Simulation summary

| Compound | Space group | Method | Cell volume per atom [Å3/atom] |
|---|---|---|---|
| LaBiSe3 | Pnma | r2SCAN+rVV10 | 27.3 |
| Zr₂Sb (zirconium antimonide) | C2/m, monoclinic | r²SCAN | 22.7 |
| Sr₂CrWO₆ (strontium chromium tungsten oxide) | P2₁/c, monoclinic | r2SCAN+U | 12.1 |
| Fe₂Rh₃Pt₄ intermetallic | C2/m, monoclinic | r²SCAN | 14.2 |